{"formula": "HfZrO4", "sg": "Cmmm", "xc": "r²SCAN", "bulk modulus [GPa]": 224}
{"formula": "Zn2MnO3", "sg": "P-3m1", "xc": "PET-OMat-S (machine-learned potential)", "bulk modulus [GPa]": 158}
{"formula": "HfTa2N", "sg": "Cmc21", "xc": "MACE-MPA-0 (machine-learned potential)", "remark": "doubtful: it relaxed to a cell whose proportions differ from the given one's by over 8%", "bulk modulus [GPa]": 220}
{"formula": "La3Cd2Sn2", "sg": "Immm", "xc": "MACE-MPA-0 (machine-learned potential)", "bulk modulus [GPa]": 46}
{"formula": "Ti2Te", "sg": "P63/mmc", "xc": "GGA-PBEsol", "bulk modulus [GPa]": 104}
{"formula": "TaW2N3", "sg": "R32", "case": "lattice fixed to that of TaV2N3", "xc": "GGA-PBEsol", "bulk modulus [GPa]": 611}
{"formula": "Ti3GeO", "sg": "Cmcm", "xc": "SevenNet-l3i5 (machine-learned potential)", "bulk modulus [GPa]": 169}
{"formula": "Zr3Pt2NiSi3", "sg": "P3m1", "case": "lattice fixed to that of Ti3Pt2NiSi3", "xc": "PET-OMat-S (machine-learned potential)", "bulk modulus [GPa]": 240}